Simulation summary

diamond cubic Si (space group Fd-3m), Cr on Si's site, neutral, 2 unpaired electrons by DFT-HSE06 (remark: from a small supercell, whose images affect the defect strongly) -> chromium–silicon distance for the 4 closest silicon neighbors 2.43 Å, stretching force constant between chromium and each of its 4 nearest silicon atoms 6.7 eV/Å²